Simulation summary

DFT-LDA run on La3Rh2NiSn3 (P-62m, No. 189) (remark: doubtful: it includes the strain energy of another functional's geometry) finished: enthalpy of formation = -0.8 eV/atom
DFT-LDA run on Sc2FeIn (P4/mmm, No. 123) (remark: doubtful: it includes the strain energy of another functional's geometry) finished: enthalpy of formation = -0.4 eV/atom
DFT (PBEsol) run on Zr8Cu2FeNi (P422, No. 89) finished: enthalpy of formation = -0.2 eV/atom
SevenNet-0 (machine-learned potential) run on La6Sn3N2 (I4/mmm, No. 139) finished: enthalpy of formation = -1.0 eV/atom
DFT-LDA run on ZrTeHI (R3m, No. 160) (remark: doubtful: it includes the strain energy of another functional's geometry) finished: enthalpy of formation = -1.1 eV/atom
DFT (PBEsol) run on ordered LaCuAs0.5P0.5 (C2/m, No. 12) finished: enthalpy of formation = -1.0 eV/atom
mBEEF run on W4Mn3Cr5Ge2Si2 (Fmm2) (remark: doubtful: it includes the strain energy of another functional's geometry) finished: enthalpy of formation = 0.1 eV/atom
vdW-DF-cx run on Ca3LaAl8 (R3m, No. 160) (remark: doubtful: it includes the strain energy of another functional's geometry) finished: enthalpy of formation = -0.4 eV/atom
hybrid DFT (HSE06) run on Ca2ScIn3O8 (Cm, No. 8) finished: enthalpy of formation = -2.4 eV/atom
hybrid DFT (HSE06) run on KMo3Te3 (P63/m, No. 176) finished: enthalpy of formation = -0.6 eV/atom
DFT-LDA run on ordered Ga0.5Al0.5P0.5Sb0.5 (P2/m, No. 10) (remark: doubtful: it includes the strain energy of another functional's geometry) finished: enthalpy of formation = 0.0 eV/atom
mBEEF run on ordered Cd0.6Hg0.4S0.4Te0.6 (R3m, No. 160) (remark: doubtful: it includes the strain energy of another functional's geometry) finished: enthalpy of formation = -0.4 eV/atom
HSE06+D3(BJ) run on Nb5SeO (Cmmm) (remark: doubtful: it relaxed to a cell whose proportions differ from the given one's by over 8%) finished: enthalpy of formation = -0.7 eV/atom
PET-OMat-S (machine-learned potential) run on SrPtSbAs (Amm2, No. 38) finished: enthalpy of formation = -0.8 eV/atom
hybrid DFT (HSE06) run on Ba2Au5Sb3 (P-4m2, No. 115) (remark: doubtful: it includes the strain energy of another functional's geometry) finished: enthalpy of formation = -0.5 eV/atom
PET-MAD-S 1.6+D3(BJ) (machine-learned potential) run on ordered ZrS1.5Se0.5 (Pmn21, No. 31), nanosheet, layer count 1 finished: enthalpy of formation = -1.7 eV/atom
MS0 run on VCoAs (Pnma, No. 62) (remark: doubtful: it includes the strain energy of another functional's geometry) finished: enthalpy of formation = -0.5 eV/atom
revTPSS run on Cu2Au7 (P-31m, No. 162) (remark: doubtful: it includes the strain energy of another functional's geometry) finished: enthalpy of formation = 0.0 eV/atom
DFT (PBEsol) run on CaBiSbO6 (P312, No. 149) finished: enthalpy of formation = -1.7 eV/atom
DFT (r2SCAN) run on InMnVF6 (P312, No. 149) finished: enthalpy of formation = -2.8 eV/atom
MS0 run on K2Pb2Ge2O7 (P-3, No. 147) (remark: doubtful: it includes the strain energy of another functional's geometry) finished: enthalpy of formation = -1.7 eV/atom
hybrid DFT (HSE06) run on Sr5CaO6 (C2/m, No. 12) finished: enthalpy of formation = -2.8 eV/atom
vdW-DF2 run on Cs3TcO4 (I-42m, No. 121) (remark: doubtful: it includes the strain energy of another functional's geometry) finished: enthalpy of formation = -1.9 eV/atom
rVV10 run on ScBiTe3 (R3m, No. 160) finished: enthalpy of formation = -0.7 eV/atom